Calculated properties

Formula	Space group	Case	Theory	Result
monoclinic AlMnCaF7	#10	-	r2SCAN+U	maximum on-site magnetic moment 4.19 μ_B; magnetic polarization J 0.00 T; energy gain of the FM state over the most stable alternative spin configuration -2 meV per magnetic atom
tetragonal Be2GeSiN4	#82	temperature: 300	HSE06	lattice thermal conductivity along the c axis at 300 K (BTE, HSE06) 113.39 W/mK